When Pt$_2$Pd$_3$ [#139] (under biaxial strain of +1.5% in the (110) plane, other dimensions fixed) is calculated with EAM (force field) (remark: without LO-TO splitting), the highest Γ-point phonon frequency is 178 cm^-1.

We ran LDA on LuScAs$_2$O$_8$ [#119] ([001]–[100] shear strain: +1.5%) and found that its E(ε) − E(0) is 0.650 meV per atom and its σ$_{shear}$ is 1.172 GPa.

We ran r2SCAN+D3(BJ) on ordered ZrTe$_{0.5}$Se$_{0.5}$ [#74] and found that its ρ$_{calc}$ is 6.893 g/cm³, its mean NN distance is 2.800 angstrom, its cell parameter a is 5.202 angstrom, its unit-cell edge length b is 5.240 angstrom, its c lattice constant is 13.75 angstrom and its mean separation ⟨d⟩ between tellurium and its 5 closest neighbors is 2.945 angstrom.

When AgAl$_7$ [#69] is calculated with r2SCAN, the average DOS within approximately ±0.2 eV of the Fermi level is 0.327 states/eV per atom.